{"compound": "amorphous InGaO_x (In/Ga = 3/1)", "system": "O atom (bonded to 3 In and 1 Ga at 1.92 to 2.42 Å) (the lower in coupling of 2 such), undefected host, quenched structure no. 3", "method": "r2SCAN with semicore states", "remark": "such values missed their lab check; a learned potential made the glass", "¹⁷O quadrupole coupling constant (C_Q) [MHz]": -2.48}
{"compound": "amorphous InZnO_x (In/Zn = 1/1)", "system": "O atom (bonded to 1 In and 3 Zn; 2.80 Å from the defect) at interstitial H (charge -1; as a hydroxyl; nearest metals Zn at 2.3 Å, In at 2.5 Å, In at 2.6 Å, In at 2.8 Å and In at 2.8 Å)", "method": "HSE06 on r2SCAN geometries", "remark": "such values missed their lab check; a learned potential made the glass; metals trap two of the electrons, and in HSE06 such forms are almost never as stable as charge +1; includes a lasting rearrangement of the glass", "¹⁷O quadrupole coupling constant (C_Q) [MHz]": 2.20}
{"compound": "amorphous InGaZnO4 of low density (5.53 g/cm³)", "system": "O atom (bonded to 2 In, 1 Ga and 1 Zn; 3.11 Å from the defect) at interstitial H (charge -1; as H on metal; nearest metals In at 1.7 Å, Ga at 2.9 Å, In at 2.9 Å, Ga at 3.4 Å and Ga at 3.5 Å)", "method": "LAK on r2SCAN geometries", "remark": "such values missed their lab check; a learned potential made the glass; usually not the lowest form at this charge; includes a lasting rearrangement of the glass", "¹⁷O quadrupole coupling constant (C_Q) [MHz]": -3.53}
{"compound": "amorphous InZnO_x (In/Zn = 1/5)", "system": "O atom (bonded to 4 Zn; 3.91 Å from the defect) at interstitial H (charge +1; as a hydroxyl; nearest metals Zn at 2.4 Å, Zn at 2.4 Å, Zn at 2.6 Å, Zn at 2.7 Å and Zn at 2.7 Å)", "method": "DFT (r2SCAN)", "remark": "such values missed their lab check; a learned potential made the glass", "¹⁷O quadrupole coupling constant (C_Q) [MHz]": 0.96, "asymmetry ηQ of the quadrupole coupling tensor": 0.34}
{"compound": "amorphous-phase Ga2O3", "system": "O atom (bonded to 3 Ga; 3.48 Å from the defect) at an O vacancy holding one H (charge -1; as H on metal; the missing O was bonded to 3 Ga; nearest metals Ga at 1.3 Å, Ga at 1.8 Å, Ga at 2.5 Å, Ga at 3.0 Å and Ga at 3.1 Å)", "method": "LAK on r2SCAN geometries", "remark": "such values missed their lab check; a learned potential made the glass; metals trap two of the electrons, and in HSE06 such forms are almost never as stable as charge +1", "¹⁷O quadrupole coupling constant (C_Q) [MHz]": 5.65}
{"compound": "amorphous 2:1:2 indium-gallium-zinc oxide", "system": "O atom (bonded to 2 In, 1 Ga and 1 Zn at 1.90 to 2.36 Å), undefected host, quenched structure no. 3", "method": "HSE06 on r2SCAN geometries", "remark": "such values missed their lab check; a learned potential made the glass", "¹⁷O quadrupole coupling constant (C_Q) [MHz]": -3.82}
{"compound": "amorphous 2:1:1 indium-gallium-zinc oxide", "system": "O atom (bonded to 2 In and 1 Ga; 2.61 Å from the defect) at an O vacancy (charge +2; the missing O was bonded to 2 In and 2 Zn; nearest metals Zn at 1.8 Å, Zn at 2.1 Å, In at 2.3 Å, In at 2.7 Å and Ga at 3.3 Å)", "method": "HSE06 on r2SCAN geometries", "remark": "such values missed their lab check; a learned potential made the glass; includes a lasting rearrangement of the glass", "¹⁷O quadrupole coupling constant (C_Q) [MHz]": 6.02}
{"compound": "amorphous In-Zn oxide (In:Zn = 2:1)", "system": "O atom (bonded to 3 In at 2.01 to 2.37 Å), defect-free, quenched sample 1", "method": "HSE06 on r2SCAN geometries", "remark": "such values missed their lab check; a learned potential made the glass", "¹⁷O quadrupole coupling constant (C_Q) [MHz]": 5.34}
{"compound": "amorphous InGaO_x (In/Ga = 2/1)", "system": "O atom (bonded to 3 In and 1 Ga at 1.82 to 2.39 Å), undefected host, quenched structure no. 2", "method": "HSE06 on r2SCAN geometries", "remark": "such values missed their lab check; a learned potential made the glass", "¹⁷O quadrupole coupling constant (C_Q) [MHz]": -2.32}
{"compound": "amorphous Ga-Zn oxide (Ga:Zn = 5:1)", "system": "O atom (bonded to 3 Ga at 1.81 to 1.90 Å), defect-free, quenched sample 1", "method": "LAK on r2SCAN geometries", "remark": "such values missed their lab check; a learned potential made the glass", "¹⁷O quadrupole coupling constant (C_Q) [MHz]": 5.26}
{"compound": "amorphous 3:1:2 indium-gallium-zinc oxide", "system": "O atom (neighbours Zn at 1.94 Å (which has 5 O), In at 2.00 Å (5 O), In at 2.08 Å (5 O); 3.76 Å from the defect) at interstitial H (charge -1; as H on metal; nearest metals In at 1.7 Å, Zn at 2.4 Å, Zn at 2.4 Å, Zn at 2.5 Å and In at 2.8 Å)", "method": "DFT (r2SCAN)", "remark": "such values missed their lab check; a learned potential made the glass; usually not the lowest form at this charge; the sign means little, as η is near 1", "¹⁷O quadrupole coupling constant (C_Q) [MHz]": 3.96, "asymmetry ηQ of the quadrupole coupling tensor": 0.88}
{"compound": "amorphous 2:2:1 indium-gallium-zinc oxide", "system": "O atom (of a hydroxyl; neighbours Zn at 1.91 Å (which has 4 O), Ga at 1.98 Å (5 O), Zn at 2.46 Å (5 O); H at 0.995 Å; 1.0 Å from the defect) at interstitial H (charge -1; as a hydroxyl; nearest metals Zn at 2.3 Å, Zn at 2.4 Å, Ga at 2.7 Å, Zn at 2.7 Å and Ga at 2.7 Å)", "method": "DFT (r2SCAN)", "remark": "such values missed their lab check; a learned potential made the glass; the structure isn't a minimum in HSE06; metals trap two of the electrons, and in HSE06 such forms are almost never as stable as charge +1; the sign means little, as η is near 1", "¹⁷O quadrupole coupling constant (C_Q) [MHz]": 5.03, "asymmetry ηQ of the quadrupole coupling tensor": 0.90}
{"compound": "amorphous 10:1:1 indium-gallium-zinc oxide", "system": "O atom (bonded to 2 In and 1 Ga; 3.13 Å from the defect) at an O vacancy holding two H (charge +2; as one H on metal and a hydroxyl; the missing O was bonded to 3 In; nearest metals In at 1.8 Å, In at 2.3 Å, In at 2.3 Å, In at 3.2 Å and In at 3.6 Å)", "method": "HSE06 on r2SCAN geometries", "remark": "such values missed their lab check; a learned potential made the glass", "¹⁷O quadrupole coupling constant (C_Q) [MHz]": 4.91}
{"compound": "amorphous 1:1:2 indium-gallium-zinc oxide", "system": "O atom (bonded to 2 In, 1 Ga and 1 Zn; 3.39 Å from the defect) at an O vacancy holding one H (charge +1; as H on metal; the missing O was bonded to 2 In and 2 Zn; nearest metals Zn at 1.9 Å, In at 2.1 Å, In at 2.5 Å, Zn at 3.0 Å and Ga at 3.4 Å)", "method": "DFT (r2SCAN)", "remark": "such values missed their lab check; a learned potential made the glass; the sign means little, as η is near 1", "¹⁷O quadrupole coupling constant (C_Q) [MHz]": -2.02, "asymmetry ηQ of the quadrupole coupling tensor": 0.93}
{"compound": "amorphous 3:2:1 indium-gallium-zinc oxide", "system": "O atom (bonded to 2 In and 1 Zn at 1.94 to 2.10 Å), undefected host, quenched structure no. 2", "method": "HSE06 on r2SCAN geometries", "remark": "such values missed their lab check; a learned potential made the glass", "¹⁷O quadrupole coupling constant (C_Q) [MHz]": 5.57}
{"compound": "amorphous Ga-Zn oxide (Ga:Zn = 2:1)", "system": "O atom (bonded to 3 Ga; 3.14 Å from the defect) at interstitial H (charge +1; as a hydroxyl; nearest metals Ga at 2.2 Å, Ga at 2.3 Å, Ga at 2.6 Å, Ga at 2.8 Å and Ga at 3.4 Å)", "method": "HSE06 on r2SCAN geometries", "remark": "such values missed their lab check; a learned potential made the glass", "¹⁷O quadrupole coupling constant (C_Q) [MHz]": 4.55}
{"compound": "amorphous 1:3:6 indium-gallium-zinc oxide", "system": "O atom (bonded to 1 Ga and 2 Zn at 1.79 to 1.95 Å), undefected host, quenched structure no. 1", "method": "r2SCAN with semicore states", "remark": "such values missed their lab check; a learned potential made the glass", "¹⁷O quadrupole coupling constant (C_Q) [MHz]": 5.35}
{"compound": "amorphous 5:1:3 indium-gallium-zinc oxide", "system": "O atom (bonded to 2 In and 2 Zn; 3.75 Å from the defect) at an O vacancy (charge +2; the missing O was bonded to 2 In and 1 Zn; nearest metals Zn at 2.0 Å, In at 2.4 Å, In at 2.5 Å, In at 3.4 Å and In at 3.5 Å)", "method": "DFT (r2SCAN)", "remark": "such values missed their lab check; a learned potential made the glass", "¹⁷O quadrupole coupling constant (C_Q) [MHz]": -2.15, "asymmetry ηQ of the quadrupole coupling tensor": 0.81}
{"compound": "amorphous In-Zn oxide (In:Zn = 1:3)", "system": "O atom (bonded to 2 In and 2 Zn; 3.25 Å from the defect) at an O vacancy (charge 0; the missing O was bonded to 2 In and 2 Zn; nearest metals Zn at 1.6 Å, In at 2.0 Å, Zn at 2.2 Å, In at 2.6 Å and Zn at 2.7 Å)", "method": "HSE06 on r2SCAN geometries", "remark": "such values missed their lab check; a learned potential made the glass; it may ionize in a larger cell", "¹⁷O quadrupole coupling constant (C_Q) [MHz]": 3.26}
{"compound": "amorphous InGaO_x (In/Ga = 1/5)", "system": "O atom (bonded to 1 In and 2 Ga at 1.86 to 2.08 Å), undefected host, quenched structure no. 1", "method": "HSE06 on r2SCAN geometries", "remark": "such values missed their lab check; a learned potential made the glass", "¹⁷O quadrupole coupling constant (C_Q) [MHz]": 4.90}
{"compound": "amorphous In-Ga-Zn oxide (In:Ga:Zn = 4:2:3)", "system": "O atom (bonded to 3 In and 1 Ga at 1.88 to 2.24 Å), defect-free, quenched sample 5", "method": "LAK on r2SCAN geometries", "remark": "such values missed their lab check; a learned potential made the glass; the sign means little, as η is near 1", "¹⁷O quadrupole coupling constant (C_Q) [MHz]": 0.84}
{"compound": "amorphous 1:3:2 indium-gallium-zinc oxide", "system": "O atom (bonded to 1 In, 1 Ga and 1 Zn; 2.86 Å from the defect) at interstitial H (charge +1; as a hydroxyl; nearest metals Zn at 2.4 Å, Zn at 2.5 Å, In at 2.6 Å, Ga at 2.6 Å and In at 2.7 Å)", "method": "DFT (r2SCAN)", "remark": "such values missed their lab check; a learned potential made the glass", "¹⁷O quadrupole coupling constant (C_Q) [MHz]": 5.32, "asymmetry ηQ of the quadrupole coupling tensor": 0.21}
{"compound": "amorphous InGaO_x (In/Ga = 1/1)", "system": "O atom (bonded to 1 In and 2 Ga; 3.57 Å from the defect) at interstitial H (charge +1; as a hydroxyl; nearest metals In at 2.7 Å, In at 2.7 Å, In at 2.9 Å, Ga at 2.9 Å and In at 3.0 Å)", "method": "HSE06 on r2SCAN geometries", "remark": "such values missed their lab check; a learned potential made the glass", "¹⁷O quadrupole coupling constant (C_Q) [MHz]": 5.82}
{"compound": "amorphous In-Ga-Zn oxide (In:Ga:Zn = 3:1:1)", "system": "O atom (bonded to 2 In, 1 Ga and 1 Zn at 1.85 to 2.25 Å), defect-free, quenched sample 2", "method": "HSE06 on r2SCAN geometries", "remark": "such values missed their lab check; a learned potential made the glass", "¹⁷O quadrupole coupling constant (C_Q) [MHz]": 3.19}